First-principles data

compound	case	theory	remark	barrier height ΔE‡ above the adsorbed pre-reaction complex [eV]	barrier height relative to the separated reactants [eV]	reverse activation barrier with respect to the adsorbed final state [eV]	maximum energy increase from any state to any later state along the reaction path, counting desorption [eV]
(0001) face of alpha-quartz SiO$_{2}$ bearing 9.7 fluorine atoms per square nanometer	etch step (*O)SiF3 + HF(g) + NH3(g) → *OH + NH3(g) + SiF4(g) (HF breaking the last Si-O back bond, with NH3 as the proton's relay; once the site has reacted with 1 HF), 1.44 nm² cell	RPBE//r2SCAN+rVV10	r2SCAN+rVV10 missed its lab check on barriers; a barrierless path may exist	1.18	0.77	1.52	1.18